- ScNb2B6 (P6/mmm): DFT (r2SCAN) K_0 258 GPa